Relaxed structures from a DFT study of Mg on Zn's site next to interstitial Li in ZnO (P63mc)

They can include metastable forms, forms that only their symmetry keeps from distorting, and reference structures, such as a clean host or a free molecule. Many lattices were held, and may come from another functional. Learned potentials proposed many of the starting structures, and made any amorphous part.

A supercell with the defect (1 Li, 1 Mg, 36 O and 35 Zn atoms, charge +1), relaxed in r2SCAN:
73
Lattice="1.6177 -8.4059 -5.2115 -1.6177 8.4059 -5.2115 9.7063 0 -5.2115" pbc="T T T"
O 8.099 -0.949 -13.623
Zn 9.747 -1.893 -13.083
Zn 8.084 0.922 -13.005
O 8.087 -4.681 -11.07
O 9.791 -1.917 -11.1
O 6.461 3.832 -11.09
O 8.054 6.569 -11.087
O 6.475 -1.831 -11.012
O 4.896 0.911 -11.002
O 8.042 0.903 -11.005
Zn 4.736 -1.01 -10.538
Zn 8.218 -1.014 -10.53
Zn 6.473 2.017 -10.529
Zn 9.726 -3.777 -10.448
Zn 6.469 -3.733 -10.443
Zn 1.572 -0.917 -10.432
Zn 3.251 1.865 -10.418
Zn 4.827 4.688 -10.389
Zn 8.105 4.711 -10.448
Li 6.467 0.009 -9.231
O 3.258 -3.701 -8.452
O 6.459 -3.75 -8.466
O 9.695 -3.704 -8.474
O 1.654 -0.935 -8.46
O 4.928 -0.882 -8.498
O 8.005 -0.878 -8.497
O 6.472 1.785 -8.493
O 8.087 4.639 -8.473
O 1.6 4.668 -8.476
O 8.088 -6.54 -8.41
O -0.024 1.87 -8.429
O 3.203 1.882 -8.442
O 4.86 4.651 -8.42
Zn 8.093 -4.652 -7.86
Mg 3.292 -1.833 -7.861
Zn 9.657 -1.834 -7.855
Zn 1.566 6.523 -7.85
Zn 6.472 -7.48 -7.791
Zn 4.842 -4.685 -7.818
Zn 1.648 -4.647 -7.835
Zn 1.588 0.929 -7.82
Zn -0.019 3.75 -7.834
Zn 6.481 3.69 -7.836
Zn 3.207 3.753 -7.818
Zn 4.858 6.523 -7.799
Zn 6.472 -1.957 -7.739
Zn 4.77 0.995 -7.735
Zn 8.181 0.995 -7.735
O 1.641 -4.683 -5.86
O 3.277 -1.86 -5.893
O -0.026 3.715 -5.857
O 1.533 6.488 -5.866
O 3.25 -7.465 -5.842
O 4.869 -4.678 -5.841
O 6.461 -1.85 -5.801
O 1.609 0.934 -5.842
O 4.845 0.944 -5.796
O 8.094 0.949 -5.798
O 3.231 3.74 -5.843
Zn 1.646 -6.528 -5.189
Zn 3.247 -3.724 -5.242
Zn 1.671 -0.938 -5.235
Zn 4.841 -0.924 -5.163
Zn 8.079 -0.92 -5.176
Zn -0.019 1.852 -5.218
Zn 3.21 1.881 -5.192
Zn 6.467 1.876 -5.175
Zn 1.592 4.621 -5.211
O 1.584 -0.926 -3.261
O 4.84 -0.951 -3.187
O 0.031 1.886 -3.243
O 3.249 1.857 -3.22
Zn 1.632 0.93 -2.606

A supercell with the defect (1 Li, 1 Mg, 36 O and 35 Zn atoms, charge +1), relaxed in HSE06:
73
Lattice="1.6177 -8.4059 -5.2115 -1.6177 8.4059 -5.2115 9.7063 0 -5.2115" pbc="T T T"
O 8.098 -0.949 -13.626
Zn 9.745 -1.891 -13.078
Zn 8.088 0.924 -13.015
O 8.086 -4.682 -11.07
O 9.78 -1.91 -11.095
O 6.46 3.816 -11.084
O 8.055 6.565 -11.085
O 6.473 -1.836 -11.016
O 4.889 0.913 -11.007
O 8.052 0.908 -11.012
Zn 4.745 -1.002 -10.536
Zn 8.204 -1.005 -10.531
Zn 6.474 1.998 -10.528
Zn 9.722 -3.772 -10.448
Zn 6.469 -3.735 -10.443
Zn 1.575 -0.919 -10.433
Zn 3.246 1.866 -10.42
Zn 4.829 4.682 -10.393
Zn 8.101 4.705 -10.447
Li 6.466 0.004 -9.204
O 6.461 -3.751 -8.463
O 9.693 -3.707 -8.471
O 1.653 -0.935 -8.458
O 4.929 -0.882 -8.494
O 8.004 -0.879 -8.495
O 6.472 1.779 -8.491
O 8.088 4.641 -8.47
O 1.6 4.67 -8.473
O 8.089 -6.541 -8.414
O 3.258 -3.699 -8.449
O -0.019 1.871 -8.432
O 3.206 1.882 -8.442
O 4.859 4.649 -8.422
Zn 8.093 -4.656 -7.856
Mg 3.288 -1.834 -7.859
Zn 9.662 -1.838 -7.853
Zn 6.473 -7.479 -7.798
Zn 4.842 -4.684 -7.818
Zn 1.648 -4.646 -7.834
Zn 1.591 0.93 -7.82
Zn -0.018 3.749 -7.833
Zn 6.48 3.694 -7.838
Zn 3.206 3.752 -7.819
Zn 1.568 6.525 -7.848
Zn 4.856 6.522 -7.806
Zn 6.471 -1.959 -7.74
Zn 4.77 0.993 -7.737
Zn 8.181 0.993 -7.739
O 1.637 -4.678 -5.858
O 3.273 -1.857 -5.891
O -0.023 3.72 -5.854
O 1.542 6.496 -5.862
O 3.247 -7.467 -5.842
O 4.864 -4.676 -5.84
O 6.461 -1.855 -5.801
O 1.612 0.935 -5.842
O 4.847 0.944 -5.798
O 8.095 0.948 -5.802
O 3.229 3.741 -5.842
Zn 1.644 -6.525 -5.193
Zn 3.243 -3.722 -5.24
Zn 1.665 -0.936 -5.236
Zn 4.842 -0.925 -5.168
Zn 8.08 -0.922 -5.18
Zn -0.012 1.857 -5.218
Zn 3.214 1.882 -5.193
Zn 6.469 1.875 -5.18
Zn 1.594 4.629 -5.211
O 1.585 -0.926 -3.26
O 4.841 -0.95 -3.191
O 0.031 1.887 -3.24
O 3.248 1.859 -3.22
Zn 1.633 0.93 -2.607

A supercell with the defect (1 Li, 1 Mg, 36 O and 35 Zn atoms, charge +1), relaxed in PBEsol:
73
Lattice="1.6177 -8.4059 -5.2115 -1.6177 8.4059 -5.2115 9.7063 0 -5.2115" pbc="T T T"
O 8.095 -0.948 -13.627
Zn 9.742 -1.891 -13.081
Zn 8.085 0.923 -13.007
O 8.086 -4.679 -11.071
O 9.791 -1.915 -11.1
O 6.461 3.832 -11.09
O 8.054 6.566 -11.086
O 6.475 -1.832 -11.015
O 4.894 0.913 -11.004
O 8.044 0.905 -11.007
Zn 4.736 -1.008 -10.538
Zn 8.217 -1.013 -10.53
Zn 6.474 2.018 -10.529
Zn 9.725 -3.776 -10.447
Zn 6.469 -3.732 -10.443
Zn 1.57 -0.916 -10.432
Zn 3.249 1.864 -10.419
Zn 4.826 4.688 -10.391
Zn 8.106 4.709 -10.444
Li 6.47 0.009 -9.231
O 6.458 -3.752 -8.466
O 3.257 -3.712 -8.454
O 9.695 -3.705 -8.474
O 1.643 -0.93 -8.463
O 4.931 -0.88 -8.499
O 8.01 -0.881 -8.497
O 6.473 1.79 -8.492
O 8.088 4.641 -8.471
O 1.6 4.667 -8.471
O 8.088 -6.539 -8.414
O -0.024 1.871 -8.431
O 3.204 1.881 -8.444
O 4.859 4.652 -8.423
Zn 8.093 -4.652 -7.859
Mg 3.288 -1.835 -7.86
Zn 9.659 -1.837 -7.852
Zn 6.475 -7.48 -7.792
Zn 1.647 -4.65 -7.832
Zn 4.843 -4.688 -7.817
Zn 1.587 0.931 -7.819
Zn -0.02 3.749 -7.832
Zn 6.48 3.694 -7.837
Zn 3.209 3.752 -7.818
Zn 1.568 6.523 -7.848
Zn 4.856 6.522 -7.8
Zn 6.474 -1.959 -7.741
Zn 4.771 0.997 -7.737
Zn 8.181 0.994 -7.736
O 1.64 -4.681 -5.858
O 3.274 -1.861 -5.881
O -0.026 3.715 -5.856
O 1.534 6.489 -5.863
O 3.249 -7.464 -5.843
O 4.867 -4.677 -5.841
O 6.461 -1.85 -5.803
O 1.611 0.935 -5.842
O 4.847 0.944 -5.798
O 8.094 0.948 -5.8
O 3.232 3.74 -5.844
Zn 1.644 -6.527 -5.19
Zn 3.246 -3.724 -5.235
Zn 1.67 -0.935 -5.23
Zn 4.841 -0.924 -5.164
Zn 8.079 -0.921 -5.179
Zn -0.017 1.852 -5.218
Zn 3.213 1.882 -5.192
Zn 6.468 1.878 -5.177
Zn 1.593 4.618 -5.211
O 1.585 -0.927 -3.258
O 4.841 -0.95 -3.189
O 0.031 1.885 -3.243
O 3.25 1.855 -3.221
Zn 1.633 0.929 -2.605

A supercell with the defect (1 Li, 1 Mg, 36 O and 35 Zn atoms, charge +1), relaxed in RPBE:
73
Lattice="1.6177 -8.4059 -5.2115 -1.6177 8.4059 -5.2115 9.7063 0 -5.2115" pbc="T T T"
O 8.101 -0.951 -13.614
Zn 9.755 -1.897 -13.091
Zn 8.083 0.92 -12.99
O 8.084 -4.677 -11.071
O 9.813 -1.927 -11.108
O 6.457 3.858 -11.097
O 8.047 6.576 -11.088
O 6.475 -1.814 -10.996
O 4.908 0.903 -10.985
O 8.029 0.895 -10.988
Zn 4.709 -1.025 -10.541
Zn 8.242 -1.029 -10.529
Zn 6.473 2.046 -10.531
Zn 9.73 -3.787 -10.45
Zn 6.469 -3.722 -10.448
Zn 1.565 -0.913 -10.428
Zn 3.261 1.861 -10.417
Zn 4.821 4.702 -10.382
Zn 8.112 4.719 -10.45
Li 6.464 0.005 -9.3
O 6.454 -3.746 -8.471
O 9.697 -3.7 -8.475
O 1.666 -0.939 -8.457
O 4.921 -0.884 -8.504
O 8.003 -0.878 -8.502
O 6.47 1.784 -8.499
O 8.087 4.633 -8.475
O 1.599 4.663 -8.483
O 8.088 -6.54 -8.401
O 3.26 -3.692 -8.447
O -0.026 1.863 -8.426
O 3.205 1.88 -8.441
O 4.861 4.654 -8.413
Zn 8.09 -4.646 -7.868
Mg 3.3 -1.83 -7.864
Zn 9.648 -1.83 -7.855
Zn 1.557 6.517 -7.854
Zn 6.474 -7.481 -7.776
Zn 4.843 -4.684 -7.818
Zn 1.651 -4.647 -7.835
Zn 1.59 0.926 -7.818
Zn -0.02 3.746 -7.837
Zn 6.481 3.682 -7.839
Zn 3.206 3.752 -7.82
Zn 4.858 6.524 -7.784
Zn 6.466 -1.949 -7.741
Zn 4.776 0.986 -7.738
Zn 8.173 0.992 -7.739
O 1.647 -4.687 -5.86
O 3.287 -1.86 -5.905
O -0.033 3.704 -5.859
O 1.51 6.471 -5.869
O 3.257 -7.464 -5.842
O 4.874 -4.681 -5.84
O 6.457 -1.838 -5.799
O 1.61 0.936 -5.84
O 4.848 0.946 -5.794
O 8.091 0.954 -5.797
O 3.232 3.744 -5.844
Zn 1.649 -6.532 -5.188
Zn 3.25 -3.721 -5.249
Zn 1.686 -0.937 -5.238
Zn 4.838 -0.918 -5.152
Zn 8.074 -0.913 -5.168
Zn -0.026 1.841 -5.217
Zn 3.213 1.885 -5.191
Zn 6.467 1.881 -5.168
Zn 1.586 4.605 -5.205
O 1.579 -0.926 -3.265
O 4.837 -0.954 -3.175
O 0.031 1.886 -3.242
O 3.254 1.856 -3.217
Zn 1.633 0.929 -2.606
